First-principles data

cleavage of the Ge–H bond in the germanium cluster model Ge(GeH3)2(OH)–H by HF in aqueous solution, explicit solvation by 3 extra waters, 1 molar etchant, direct channel, not via an adduct | ωB97M-V/SMD//B3LYP-D4 (remark: this method missed its lab check) | ΔE_el(separated reactants → reactant complex) -36.5 kJ mol⁻¹ | electronic energy of the transition state relative to the separated reactants (Ge-F forms, Ge-H breaks and H transfer) 76.8 kJ/mol | E_elec(PC) rel. to isolated reactants -47.9 kJ mol⁻¹
amorphous In-Ga-Zn oxide (In:Ga:Zn = 4:1:1), In atom (bonded to 5 O at 2.00 to 2.25 Å), defect-free, quenched sample 3 | r2SCAN meta-GGA (remark: such values missed their lab check, which had only other elements; a learned potential made the glass; the sign means little, as η is near 1) | quadrupole coupling constant C_Q of ¹¹⁵In -159 MHz | electric field gradient asymmetry parameter 0.92
densified SiO2 glass, one triplet O2 molecule, diffusion bottleneck in a single cell, Si10O10 ring, centred 1.98 Å from the closest atom of the pristine glass, closest O···O contact 2.37 Å | r2SCAN on r2SCAN+rVV10 geometries (remark: not checked against measurements; the glass is a bond-switching model; the search can miss sites where the gas takes an electron or reacts) | permeation barrier (highest point on the lowest-barrier path through the glass, relative to the free gas) 1.84 eV | diffusion barrier (highest point on the lowest-barrier path through the glass, relative to the lowest-energy site) 1.72 eV
3C-silicon carbide (F-43m), Zr at the C position, charge state +2, off-site Zr (interstitial–vacancy-like), free-carrier scattering neglected, defect concentration 1×10²⁰ cm⁻³ | PBEsol (partly with r2SCAN force constants) + T-matrix and Boltzmann transport (remark: the same calculation in r2SCAN missed its lab check on dopants that give free carriers; the defect's scattering is probably a little low; from a small supercell, whose images affect the defect strongly) | mean inverse phonon lifetime at 2 THz from defect-induced force-constant changes alone 0.71 ns⁻¹ | mean inverse phonon lifetime at 3 THz from defect-induced force-constant changes alone 4.7 ns⁻¹ | mean inverse phonon lifetime at 4 THz from defect-induced force-constant changes alone 28 ns⁻¹ | mean inverse phonon lifetime at 6 THz from defect-induced force-constant changes alone 200 ns⁻¹ | mean inverse phonon lifetime at 8 THz from defect-induced force-constant changes alone 210 ns⁻¹ | mean inverse phonon lifetime at 12 THz from defect-induced force-constant changes alone 210 ns⁻¹
TiPt3 (Pm-3m), (111) coherent twin boundary | RPBE on r2SCAN geometries (remark: not checked against measurements) | fault energy per unit area -42.0 mJ/m²
the reaction PH2* → PH* + H* on Ni/Si-terminated NiSi(010) (axes b < a < c) | optB88-vdW//rev-vdW-DF2 (remark: not checked against measurements) | ΔE_rxn (species adsorbed separately) -0.57 eV
solid Bi(iPr)3, molecular crystal, space group Pc, 2 formula units per primitive cell | PBE0-D4//rev-vdW-DF2 (remark: the same calculation in rev-vdW-DF2 missed its lab check on differences between like compounds) | static sublimation energy without vibrational contributions 74.6 kJ mol⁻¹ | subl. enthalpy (298 K, ΔE_static − 2RT approximation) 69.6 kJ mol⁻¹ | D4 dispersion contribution to the static sublimation energy 87.9 kJ mol⁻¹
vacuum-separated Hf0.5Zr0.5O2 (001) slab containing 6 cation planes and constructed from the non-centrosymmetric orthorhombic structure (space group Pca2_1), polar axis along c, alternating Hf/Zr layers, uptake of 1 H2O per 26 Å² on each face, face polarity labels taken from the as-cut slab | r2SCAN+rVV10 (remark: not checked against measurements; the film left that phase as it relaxed, and what it became depends on the search; sensitive to the arrangement of H) | electron potential energy in vacuum outside the positive polar surface minus that outside the negative one 0.53 eV
SiCl on Ru(0001) | optB88-vdW//rev-vdW-DF2 (remark: the same calculation in rev-vdW-DF2 missed its lab check) | formation energy (gas-phase references: SiH4, HCl, H2) -2.56 eV
polar orthorhombic (Pca21) Hf0.5Zr0.5O2 with Sc on 6.25% of the cation sites and compensating vacancies on 1.56% of the O sites, (111) film at -3% biaxial strain, one quasi-random Hf15Zr15Sc2O63 cell, uniform polarization reversal through the tetragonal structure | r2SCAN meta-GGA (remark: not checked against measurements) | energy offset of the reversed-polarization state from the starting state, without dopant migration 2.5 meV per formula unit | switched charge density along c divided by two (P_s) 52.5 μC/cm2
RuAl (ruthenium aluminide) (Pm-3m), In at the Al position | LAK + defect scattering theory (remark: not checked against measurements) | residual resistivity per atomic percent in the dilute limit 0.672 μΩ cm per at.%
the aqueous cleavage of the Al-O bond of Al(OH)2(H2O)-OAl(OH)2(H2O) (a cluster model of Al2O3) by acid hydrolysis with H3O⁺, 3 further explicit waters, etchant at 1 mol/L, hydrolysis | PBE0-D3(BJ)/SMD//B3LYP-D4 (remark: this method missed its lab check; the change with temperature is unreliable; the metal has fewer neighbors than in many solids, so may react far more easily than its film; the metal may hold too few waters; ωB97M-V's barriers on metals are below measured ones; forms with a further bridge, which can be much lower, were left out) | log10(k_Eyring/s⁻¹) per bond at 80 °C with 1 mol/L etchant 5.1 | log10(k_Eyring/s⁻¹) per bond at 160 °C with 1 mol/L etchant 6.2